{"compound": "amorphous In-Ga mixed oxide with a molar In-to-Ga ratio of 1:5", "system": "Ga atom (bonded to 4 O; to 5 O without the defect; 2.13 Å from the defect) at an O vacancy (charge 0; the missing O was bonded to 3 Ga; nearest metals Ga at 1.5 Å, Ga at 2.0 Å, Ga at 2.1 Å, In at 3.5 Å and Ga at 3.7 Å)", "method": "DFT-r2SCAN", "remark": "not checked against measurements; a learned potential made the glass; with the core hole its sign may differ", "Ga 1s BE shift (initial state only) vs. mean Ga BE of the defect-free film [eV]": 0.46, "Ga 1s binding energy shift without final-state effects, relative to the same atom in the absence of the defect [eV]": 0.41}
{"compound": "amorphous In-Ga mixed oxide with a molar In-to-Ga ratio of 1:2", "system": "Ga atom (bonded to 5 O; 2.31 Å from the defect) at interstitial H (charge -1; as a hydroxyl; nearest metals Ga at 2.3 Å, Ga at 2.5 Å, Ga at 2.5 Å, Ga at 2.6 Å and In at 3.0 Å)", "method": "DFT-r2SCAN", "remark": "not checked against measurements; a learned potential made the glass; metals trap two of the electrons, and in HSE06 such forms are almost never as stable as charge +1; includes a lasting rearrangement of the glass; without the cell's charged background, about 0.2 eV higher per unit of positive charge; with the core hole its sign may differ", "Ga 1s BE shift (initial state only) vs. mean Ga BE of the defect-free film [eV]": 0.19, "Ga 1s binding energy shift without final-state effects, relative to the same atom in the absence of the defect [eV]": -0.03}